Calculated properties

With HSE06 on r2SCAN geometries, we obtain for an O atom (bonded to 2 In and 1 Ga; to 2 In and 2 Ga without the defect; 2.49 Å from the defect) at interstitial H (charge -1; as H on metal; nearest metals Ga at 1.6 Å, In at 2.3 Å, In at 2.9 Å, In at 3.5 Å and In at 3.6 Å) in amorphous In-Ga mixed oxide with a molar In-to-Ga ratio of 2:1 (remark: such values missed their lab check; a learned potential made the glass; usually not the lowest form at this charge; includes a lasting rearrangement of the glass) a ¹⁷O NMR quadrupolar coupling parameter C_Q of 4.83 MHz. Calculations on the Co(01-12) surface (P6<sub>3</sub>/mmc) (Co atom 1.84 Å beneath the top atom of a relaxed 1×1 slab, 16.0 Å thick, cleaved across a 0.97 Å interlayer gap) with GGA-PBEsol yield an outward relaxation relative to the bulk-terminated position of -0.01 Å, an in-plane shift Δr<sub>∥</sub> from the bulk lattice site of 0.00 Å, a Bader effective charge Q of 0.01 e, a closest Co–Co separation of 2.351 Å and an on-site magnetic moment m of 1.64 μ_B. Calculations on the complex formed by a substitutional aluminum dopant and a substitutional beryllium dopant in cubic diamond (C) (charge +1, spin 1, about C3v symmetry, nucleus: Be with 6 C at 1.66 to 1.85 Å and 1 Al at 1.94 Å, part of the defect, 3.46 Å from the atom with the most spin) with HSE yield a smallest-magnitude principal ⁹Be hyperfine value of 0.67 MHz, a principal ⁹Be hyperfine coupling of middle magnitude of 0.67 MHz and a largest-magnitude principal ⁹Be hyperfine value of 0.82 MHz. Calculations on the atomic H adsorbate on the Mo(100) slab (most favorable site of the most weakly adsorbed atom at a surface coverage of 15.1 H atoms per nm² (12 per supercell), the rest left on the surface) with rev-vdW-DF2 yield a vertical offset of H above the highest atoms of the clean substrate of 1.09 Å, a shortest H–Mo distance of 1.87 Å, a H–H separation to the closest hydrogen atom of 2.24 Å, a distance d_H–H to the nearest neighbouring H of the overlayer of 2.24 Å and a net Bader charge of H of -0.36 e. Calculations on the reaction Ir(hfac)(CO)2* + O* → Ir(CF3C(O)CC(CF3)O)(CO)2* + OH* on Ir(211) precovered with 5.5 O per nm² (1.82 nm² cell, hfac: hexafluoroacetylacetonate) with r2SCAN+rVV10//rev-vdW-DF2 (remark: the same calculation in rev-vdW-DF2 missed its lab check on clean surfaces' barriers; the layer rearranges into a higher form than its reference, and a lower one may exist; the search may have missed a lower arrangement of the layer) yield an activation energy E<sub>a</sub> (reference: reactants adsorbed separately) of 1.14 eV. Calculations on gaseous Co(MeCp)(CO) (name: carbonyl(methylcyclopentadienyl)cobalt) with binary-encounter-Bethe (BEB) theory on G0W0 levels//ωB97X-D3(BJ) (remark: not checked against measurements) yield a total electron-impact ionization cross section at 50 eV of 20.0 Å², a total electron-impact ionization cross section at 70 eV of 21.6 Å², a total electron-impact ionization cross section at 100 eV of 21.6 Å², a total electron-impact ionization cross section at 200 eV of 18.1 Å², a total electron-impact ionization cross section at 500 eV of 11.2 Å² and a total electron-impact ionization cross section at 1000 eV of 6.97 Å². Calculations on an added Ga atom in Ni<sub>3</sub>Si (Pm-3m) (on a Si site, having kicked out the Si atom) with r²SCAN yield a Ga Bader charge of 0.47 e, a magnetic moment on the Ga atom of 0 μ_B, a defect relaxation volume of 22.3 Å3, a minimum Ga-Ni distance of 2.37 Å and a minimum Ga-Si distance of 2.50 Å. Calculations on the complex formed by arsenic-site silicon and the hydrogen interstitial in cubic BAs (F-43m) (charge 0, Cs symmetry, local vibrational mode: the 3rd highest of 9) with HSE06 at r2SCAN's lattice yield a harmonic frequency calculated in the 64-atom host supercell with one k-point of 800 cm⁻¹. Calculations on Mg on In's site next to Zn on In's site in bixbyite In2O3 (Ia-3) (charge -1, spin 1/2, on the In site with 6 O at a mean 2.18 Å and the In site with 6 O at a mean 2.19 Å, about C1 symmetry, nucleus: In with 6 O at 2.14 to 2.26 Å, 2.26 Å from the atom with the most spin) with DD-PBE0 on HSE06 geometries (remark: this charge is never the stable one) yield an e²Qq/h of ¹¹⁵In of 170 MHz and a Voronoi spin population of the atom of -0.005 electrons. Calculations on gallium-site iridium in wurtzite GaN (ground-state configuration in each charge state) with HSE (remark: a doubtful electronic state; not checked against measurements) yield a ΔE<sub>form</sub> at ε<sub>vol</sub> = -1.5% (hydrostatic), q = +1, E<sub>F</sub> at VBM of 73 meV, a ΔE<sub>form</sub> at ε<sub>vol</sub> = +1.5% (hydrostatic), q = +1, E<sub>F</sub> at VBM of -70 meV, a ΔE<sub>form</sub> (+2% biaxial strain, (001) plane, q = +1, E<sub>F</sub> at VBM) of -173 meV, a formation energy at -1% strain under [100] uniaxial stress relative to the unstrained crystal, charge state +1, energetically most favourable orientation, Fermi level at the valence band maximum of 46 meV and a formation energy at +1% strain under [100] uniaxial stress relative to the unstrained crystal, charge state +1, energetically most favourable orientation, Fermi level at the valence band maximum of -59 meV. With ωB97M-V//ωB97X-D3(BJ), we obtain for the gas-phase dissociative ionization e⁻ + Sn(Me-amd)2 → Sn(Me-amd) + Me-amd⁺ (rearranged) + 2 e⁻ (Me-amd: N,N'-dimethylacetamidinato) (remark: not checked against measurements) a thermochemical threshold at 0 K of 11.30 eV. With r2SCAN+rVV10, we obtain for the reaction LaH* + 2 Cl* → La vacancy + LaHCl2(g) at a top La atom (originally bonded to 8 Cl) on LaCl<sub>3</sub>(10-10) (surface area of 1.96 nm² per cell) (remark: not checked against measurements) a desorption energy of the volatile etch product of 5.07 eV. Calculations on a surface O atom (bonded to H and Si, and to V of the adsorbate; level with the adsorbate-free surface's top heavy atom) beside the adsorbed product of the step O-VCl3* + H2O + H2O → O-VCl2(OH)* + HCl + H2O (earlier: VCl4 binds at O-H and loses Cl as HCl) on (101) surface of α-cristobalite SiO<sub>2</sub> with a single-silanol density of 4.9 nm⁻² (adsorbate coverage of 0.61 per nm²) with HSE06 ΔSCF on r2SCAN+rVV10 geometries (remark: its lab check passed, but had no case like this; the product may have lower forms) yield an O 1s binding energy (referenced to the vacuum level of the adsorbate-free surface, calibrated to one measured line) of 539.41 eV and an O 1s binding energy shift relative to the substrate peak of 1.46 eV. With harmonic transition-state theory on rev-vdW-DF2, we obtain for the reaction AlH3(N(CH3)3)* → AlH3* + N(CH3)3* on Al/Ir-terminated IrAl(110) precovered with 9.8 F per nm² (in-plane cell area 1.02 nm²) (remark: this method missed its lab check on clean surfaces' barriers; the layer has a lower arrangement that the search missed; the surface itself rearranges; counts from the reactant's rearranged layer; the search may have missed a lower arrangement of the layer; may include a further rebuilding of the surface; no saddle was found on the path; may be too fast, as any rise to the separated fragments isn't counted) a log10(reaction probability per collision from the gas) at 300 °C, site blocking by the layer ignored of 0.0. Calculations on the gas-phase dissociation SbCl<sub>3</sub>(thf) → SbCl<sub>2</sub>(thf) + Cl (thf: tetrahydrofuran) with ωB97M-V//ωB97X-D3(BJ) (remark: not checked against measurements) yield a bond dissociation energy at 0 K of 3.43 eV. With r2SCAN molecular dynamics, we obtain for the recoil ejection of F from the surface of reconstructed bare monoclinic HfO<sub>2</sub>(001) with O then replaced by 2 F at 5.7 per nm² (topmost F, bonded to 1 surface Hf atom, initial velocity along the outward normal, 1.06 nm² supercell, T = 0 K) (remark: not checked against measurements; the fragment may still share charge with the slab where its flight was stopped) a minimum recoil energy for ejection of 7.82 eV and an E<sub>th</sub>(recoil)/E<sub>removal</sub>(frozen atoms) of 1.07. With HSE06 ΔSCF, we obtain for the mean line of the regular Hf atoms inside the amorphous HfO2 in a stack of HfO<sub>2</sub> on SiO<sub>2</sub>/Si(001) (remark: one small model of the interface) a difference of the Hf 4f binding energy from that of gaseous HfF4 (the solid's counted from the valence band maximum of Si, and the gas's from the vacuum level) of -8.32 eV. With rev-vdW-DF2//r2SCAN+rVV10, we obtain for the reaction Ru(dmbd)(CO)3 → Ru(dmbd)(CO)2* + CO* (dissociative adsorption; dmbd = 2,3-dimethylbutadiene) on pristine W(110) surface (A = 1.13 nm² per surface cell) (remark: not checked against measurements) an E(product, best site found) − E(separated reactants) of -5.47 eV. Calculations on Pb on Mg's site in rutile MgF2 (P42/mnm) (with the pure elements as reservoirs) with rev-vdW-DF2 with HSE06 band edges (remark: not checked against measurements) yield a midgap formation energy of 5.71 eV and a lowest-formation-energy charge state at midgap of 0.00 e. Calculations on Ba- and W-codoped o-ZrO<sub>2</sub> (Pca2₁), Ba at 6.25% and W at 6.25% of the cation sublattice (σ = 0, one Zr<sub>28</sub>Ba<sub>2</sub>W<sub>2</sub>O<sub>64</sub> SQS supercell, coherent polarization reversal with polar/spacer layer exchange) with r2SCAN+rVV10 (remark: this method missed its lab check; real films switch at far lower fields) yield an ideal coercive field from the steepest point of the switching energy profile, forward of 6.3 MV/cm and an intrinsic E<sub>c</sub> from the steepest slope of the path (backward) of 8.8 MV/cm. With r2SCAN+rVV10, we obtain for a shorted capacitor of wurtzite Al0.67Sc0.33N (0001) between Mo(110) electrodes (8 cation planes thick, ordered alloy with zigzag chains of the rarer cation, bcc Mo strained to fit the film, abrupt single-domain model, with Ta in place of the metal of the electrode's first plane at its top interface, polarized away from the top interface, planes counted from the interface that the polarization points away from) (remark: not checked against measurements) a DOS(E<sub>F</sub>) of cation plane 7 of 0.012 per eV per cation and a DOS(E<sub>F</sub>) of cation plane 8 of 0.054 per eV per cation. Calculations on a Si atom (in H6NSi3; bonded to 2 H and N, and to 3 Pd of the surface; one of 3 alike) of reacted trisilylamine (split into H6NSi3 (on Pd) and 3 × H (on Pd)) on bare Pd(111) surface (adsorbate coverage of 0.95 per nm²) with PBEsol ΔSCF on r2SCAN+rVV10 geometries (remark: not checked against measurements; other products may be lower) yield a ΔBE(Si 2p3/2) vs. Si bonded to 3 H and N in SiH<sub>3</sub>(NSi<sub>2</sub>H<sub>6</sub>)(g) (adsorbate-free surface work function added) of -1.52 eV. Calculations on vanadium-site calcium in V<sub>2</sub>N (P-31m) with PBEsol on r2SCAN geometries (remark: not checked against measurements) yield a dissolution energy of Ca with elemental bulk Ca and V as reference states of 3.12 eV. With r2SCAN+rVV10, we obtain for tetragonal (P42/nmc) Hf0.5Zr0.5O2 with Sn on 6.25% of the cation sites (clamped to the polar phase's (111) plane at -2% biaxial strain, in its own lowest orientation, one quasi-random Hf15Zr15Sn2O64 cell) (remark: the tetragonal cell is distorted, and is tetragonal only on average) an average Z*<sub>Born</sub>(Sn) of 4.46 e, an average Z*<sub>Born</sub>(Hf) of 5.12 e, an average Z*<sub>Born</sub>(Zr) of 5.23 e and an average Z*<sub>Born</sub>(O) of -2.57 e. Calculations on interstitial K in rhombohedral Bi2Se3 (R-3m) with r2SCAN+rVV10 with HSE06 band edges + a hydrogenic model with r2SCAN's band mass (remark: a lower state may be missing; spin-orbit coupling matters here, and is left out; this method missed its lab check) yield a transition level ε(+/0) measured from the VBM of 0.81 eV and a transition level ε(+/0) measured down from the CBM of 0.00 eV. Calculations on carbon-site tellurium in zinc blende SiC (in the q = +2 charge state) with r2SCAN + T-matrix (remark: not checked against measurements; the defect's scattering is probably a little low; a charged defect's resonance can depend on the cell's size) yield a minimum resonant phonon-scattering frequency, sharp or broad, from the phase shifts δ(ω) of 4.2 THz. Calculations on tin-site technetium in rutile SnO<sub>2</sub> (P4<sub>2</sub>/mnm) (charge +1, spin 1, about C2h symmetry, nucleus: Tc with 6 O at 1.94 to 1.99 Å, part of the defect and with the most spin) with DD-PBE0 on HSE06 geometries (remark: transition-metal guests' couplings missed their lab check; the orbital term is left out, and may be large) yield an isotropic ⁹⁹Tc hyperfine coupling a of -317 MHz and a ⁹⁹Tc dipolar hyperfine constant b (A∥ = a + 2b) of 60.4 MHz. Calculations on an In atom (bonded to 5 O; 2.65 Å from the defect) at interstitial H (charge +1; as a hydroxyl; nearest metals Ga at 2.5 Å, In at 2.6 Å, In at 2.9 Å, Ga at 3.1 Å and Ga at 3.2 Å) in amorphous In-Ga mixed oxide with a molar In-to-Ga ratio of 1:1 with r²SCAN (remark: such values missed their lab check, which had only other elements; a learned potential made the glass) yield a ¹¹⁵In NMR quadrupolar coupling parameter C_Q of 253 MHz and a η<sub>Q</sub> of 0.25. With HSE06 on r2SCAN geometries, we obtain for an O atom (bonded to 3 Ga at 1.86 to 2.04 Å) in amorphous Ga-Zn mixed oxide with a molar Ga-to-Zn ratio of 2:1 (quenched, defect-free, sample ID 7) (remark: such values missed their lab check; a learned potential made the glass) a ¹⁷O NMR quadrupolar coupling parameter C_Q of 6.09 MHz. With rev-vdW-DF2, we obtain for Al(CH<sub>3</sub>)<sub>2</sub>Cl/RuAl(110) with mixed Al/Ru termination (remark: this method missed its lab check on binding energies; some starts fell apart, so it may be short-lived) a free energy of adsorption with harmonic vibrational contributions at 200 °C and 10 Pa of -0.56 eV, a free energy of adsorption with harmonic vibrational contributions at 300 °C and 10 Pa of -0.29 eV and a free energy of adsorption with harmonic vibrational contributions at 400 °C and 10 Pa of -0.02 eV. Calculations on the complex formed by aluminum-site calcium and the copper interstitial in α-Al<sub>2</sub>O<sub>3</sub> (R-3c) (charge +1, spin 1/2, about C1 symmetry, nucleus: O with 4 Al at 1.88 to 2.09 Å and 1 Cu at 2.02 Å, 2.02 Å from the atom with the most spin) with r2SCAN on HSE06 geometries yield a ¹⁷O quadrupole coupling constant of 1.71 MHz and a Voronoi spin population of the atom of 0.034 electrons. With optB88-vdW//rev-vdW-DF2, we obtain for O<sub>3</sub>/Ru(10-15) precovered with dmpd at a density of 1.2 nm⁻² (1.69 nm² cell, dmpd: 2,4-dimethylpentadienyl) (remark: the same calculation in rev-vdW-DF2 missed its lab check on clean surfaces; an adsorbed state may be short-lived; it may split as it lands) a binding energy to the surface (negative if bound) of -4.26 eV.